DFT results

According to LAK on r2SCAN geometries, an O atom (bonded to 2 In and 2 Zn; 3.89 Å from the defect) at an O vacancy holding two H (charge +2; as one H on metal and a hydroxyl; the missing O was bonded to 2 Ga and 1 Zn; nearest metals Ga at 1.8 Å, Zn at 1.9 Å, Ga at 2.4 Å, In at 2.8 Å and Zn at 3.6 Å) in amorphous InGaZnO4 (cooled at 270 K/ps) (remark: such values missed their lab check; a learned potential made the glass; includes a lasting rearrangement of the glass) has a quadrupole coupling C_Q of ¹⁷O of -2.93 MHz.